First-principles data

According to CCSD(T) with measured sublimation enthalpies, the reaction MoH2Cp2(g) + 6 O3(g) → Mo(s) + 8 CO2(g) + 2 CO(g) + 6 H2(g) has a reaction enthalpy at 298 K of -46.90 eV.

According to CCSD(T) with measured sublimation enthalpies, the reaction Ir(CH2CHCHCH2)Cp(g) + 3 CH3OH(g) → Ir(s) + 9/2 C2H2(g) + 3 CO(g) + 7 H2(g) has a reaction enthalpy at 298 K of 10.95 eV.

At the ωB97M-V with measured sublimation enthalpies level, the reaction Rh(hfac)(CO)2(g) + 2 CH3CH2OH(g) → Rh(s) + 2 CH2CO(g) + 3/2 C2H2(g) + 4 CO(g) + 6 HF(g) (hfac: hexafluoroacetylacetonate) (remark: this method missed its lab check) shows a reaction enthalpy at 298 K of 5.44 eV.

At the ωB97M-V with measured sublimation enthalpies level, the reaction Ru(tmm)(CO)3(g) + 4 HCOOH(g) → Ru(s) + 11 CO(g) + 7 H2(g) (tmm: trimethylenemethane) (remark: this method missed its lab check) shows a reaction enthalpy at 298 K of 7.03 eV.